We ran r2SCAN on the (211) surface of Ag3Ge5P6 in I-43m (remark: may be polar) and found that its E_surf is 0.89 J/m².
We ran r2SCAN+rVV10 on the (102) surface plane of Cs3BiTe3 in C2/c, No. 15 and found that its E_surf is 0.19 J/m².